Computed values

DFT-PBEsol predicts that NaYS$_2$ (sodium yttrium sulfide) [R-3m] has a bulk modulus K of 49 GPa.